DFT results

HSE06 on r2SCAN geometries run on In-Ga-O in the amorphous phase (In:Ga at. ratio 1:5), Ga atom (bonded to 5 O at 1.87 to 2.08 Å), melt-quench model no. 8, without defects (remark: such values missed their lab check; a learned potential made the glass) finished: ⁷¹Ga NMR quadrupolar coupling parameter C_Q = -8.3 MHz
DFT-r2SCAN run on In-Ga-O in the amorphous phase (In:Ga at. ratio 1:2), Ga atom (bonded to 5 O; 3.84 Å from the defect) at an O vacancy holding one H (charge +1; as H on metal; the missing O was bonded to 1 In and 3 Ga; nearest metals Ga at 1.9 Å, Ga at 1.9 Å, Ga at 2.2 Å, In at 2.3 Å and Ga at 3.4 Å) (remark: such values missed their lab check; a learned potential made the glass; the sign means little, as η is near 1) finished: ⁷¹Ga NMR quadrupolar coupling parameter C_Q = 16.7 MHz, quadrupole asymmetry parameter η = 0.91
LAK on r2SCAN geometries run on non-crystalline In–Ga–Zn oxide with [In]:[Ga]:[Zn] = 2:3:1, Ga atom (bonded to 4 O; 3.95 Å from the defect) at an O vacancy holding one H (charge -1; as H on metal; the missing O was bonded to 1 In, 1 Ga and 1 Zn; nearest metals In at 1.8 Å, Zn at 2.1 Å, Ga at 2.3 Å, In at 3.2 Å and In at 3.3 Å) (remark: such values missed their lab check; a learned potential made the glass; it may ionize in a larger cell; metals trap two of the electrons, and in HSE06 such forms are almost never as stable as charge +1; includes a lasting rearrangement of the glass) finished: ⁷¹Ga NMR quadrupolar coupling parameter C_Q = 20.1 MHz
DFT-r2SCAN run on Ga-Zn-O in the amorphous phase (Ga:Zn at. ratio 2:1), Ga atom (bonded to 4 O; 3.16 Å from the defect) at an O vacancy holding one H (charge +1; as H on metal; the missing O was bonded to 2 Ga and 1 Zn; nearest metals Ga at 1.8 Å, Zn at 2.1 Å, Ga at 2.7 Å, Ga at 3.6 Å and Ga at 3.6 Å) (remark: such values missed their lab check; a learned potential made the glass; the sign means little, as η is near 1) finished: ⁷¹Ga NMR quadrupolar coupling parameter C_Q = -17.6 MHz, quadrupole asymmetry parameter η = 0.93
HSE06 on r2SCAN geometries run on Ga-Zn-O in the amorphous phase (Ga:Zn at. ratio 1:1), Ga atom (bonded to 4 O at 1.79 to 1.87 Å), melt-quench model no. 8, without defects (remark: such values missed their lab check; a learned potential made the glass) finished: ⁷¹Ga NMR quadrupolar coupling parameter C_Q = 15.1 MHz
HSE06 on r2SCAN geometries run on Ga2O3 with an amorphous structure, Ga atom (bonded to 4 O; 2.88 Å from the defect) at interstitial H (charge +1; as a hydroxyl; nearest metals Ga at 2.3 Å, Ga at 2.4 Å, Ga at 2.4 Å, Ga at 2.5 Å and Ga at 2.9 Å) (remark: such values missed their lab check; a learned potential made the glass) finished: ⁷¹Ga NMR quadrupolar coupling parameter C_Q = 18.9 MHz
HSE06 on r2SCAN geometries run on Ga-Zn-O in the amorphous phase (Ga:Zn at. ratio 5:1), Ga atom (bonded to 5 O; to 4 O without the defect; 2.60 Å from the defect) at interstitial H (charge -1; as a hydroxyl; nearest metals Ga at 2.4 Å, Ga at 2.5 Å, Ga at 2.6 Å, Ga at 2.6 Å and Ga at 2.9 Å) (remark: such values missed their lab check; a learned potential made the glass; metals trap two of the electrons; includes a lasting rearrangement of the glass) finished: ⁷¹Ga NMR quadrupolar coupling parameter C_Q = 25.4 MHz